First-principles data

rock salt ZnO with Sc on 8.33% of the cation sites and compensating vacancies on 4.17% of the cation sites, stress-free, one quasi-random Zn42Sc4O48 cell | r2SCAN+rVV10 | average QTAIM atomic charge of Zn: 1.33 e | average QTAIM atomic charge of Sc: 2.07 e | average QTAIM atomic charge of O: -1.34 e
halite-type Zn0.67Mg0.33O with calcium replacing 16.7% of the host cations, fully relaxed Zn24Mg16Ca8O48 supercell, one special quasi-random structure | r2SCAN+rVV10 | average QTAIM atomic charge of Zn: 1.30 e | average QTAIM atomic charge of Mg: 1.75 e | average QTAIM atomic charge of Ca: 1.50 e | average QTAIM atomic charge of O: -1.49 e